Calculated properties

According to DFT (r2SCAN), La$_{2}$GaSi in P2$_{1}$/m has a slope of ln(magnetic moment) vs. ln(volume) of 0.63 and a hydrostatic bulk modulus of 60.1 GPa.

At the r2SCAN+rVV10 level, Sr2MnGaSe5 in Cmc21 shows a slope of ln(magnetic moment) vs. ln(volume) of 0.31 and a hydrostatic bulk modulus of 45.5 GPa.

At the DFT (r2SCAN) level, BaGd2ZnO5 in Pnma shows a slope of ln(magnetic moment) vs. ln(volume) of 0.02 and a hydrostatic bulk modulus of 133 GPa.

At the DFT (r2SCAN) level, Sr$_{2}$MnRh$_{3}$Ge$_{4}$ in P$\bar{4}$m2 shows a slope of ln(magnetic moment) vs. ln(volume) of 0.51 and a hydrostatic bulk modulus of 97.2 GPa.